Simulation summary

At the r²SCAN level, AlCa on top of a-ZrO$_{2}$ (remark: a learned potential made the glass) shows a Φ$_{m}$ of the separated electrode of 2.834 eV and an unrelaxed W$_{sep}$ of 2.511 J/m2.
At the r²SCAN level, beryllium/aluminum antimonide (001) shows a specific interface energy γ$_{i}$ of 1.61 J/m2.
At the r2SCAN+rVV10 with HSE06 band edges level, Pnma GeSe(100) on Fm-3m PbSe(111) shows a valence band offset (GeSe relative to PbSe) of -0.73 eV.
According to r2SCAN+rVV10 with HSE06 band edges, orthorhombic barium germanate (001)/hexagonal InGaO$_{3}$(0001) has a valence band offset (BaGeO$_{3}$ relative to InGaO$_{3}$) of -0.02 eV and a conduction band offset (BaGeO$_{3}$ relative to InGaO$_{3}$) of 2.19 eV.
According to r2SCAN+rVV10, cubic YPt$_{3}$(111)/cubic strontium chloride (111) (remark: this method failed a lab check: work of separation) has a work of separation of 0.56 J/m2.
At the r2SCAN+rVV10 with HSE06 band edges level, Pnma PtSi(101) on Pm-3m KMgH3(110) (remark: this method failed a lab check: a barrier's change between two metals on one substrate) shows an electron injection barrier of 1.52 eV and a hole injection barrier of 2.09 eV.
According to r2SCAN+rVV10, F-43m InP(110) on F-43m GaAs(110) has a valence band offset (InP relative to GaAs) of -0.30 eV.
At the r2SCAN with HSE06 band edges level, tantalum disilicide/6H-SiC(000-1) (remark: this method failed its lab check) shows an electron injection barrier of 1.06 eV and a hole injection barrier of 1.85 eV. Measurements on TaSi2 on SiC (6H) find a Schottky barrier for electrons of 1.2 eV ((0001) face, n-type, Si-face, as-deposited contact).
At the r2SCAN+rVV10 level, fcc silver(111)/ferroelectric orthorhombic zirconia(210) (remark: this method failed a lab check: work of separation) shows a work of separation of 0.84 J/m2.
According to r2SCAN+rVV10 with HSE06 band edges, delafossite PtCoO$_{2}$(0001) on top of trigonal InSiTe$_{3}$(0001) (remark: this method failed a lab check: a barrier's change between two metals on one substrate) has an electron injection barrier of 0.06 eV and a hole injection barrier of 0.81 eV.
According to r2SCAN with HSE06 band edges, calcium monosilicide/InGaP$_{2}$(001) (remark: this method failed a lab check: a barrier's change between two contacts on one III–V crystal; this method failed a lab check: a barrier's change between two nitrides or other such compounds on Si or Ge) has an electron injection barrier of 0.36 eV and a hole injection barrier of 1.37 eV.
According to r2SCAN+rVV10, Pm-3m LaAlO3(100) on Fm-3m SrTe(100) has a work of separation of 0.75 J/m2, a smallest cross-interface atomic separation of 2.26 angstrom and a dipole-induced potential shift at the interface of -0.59 eV.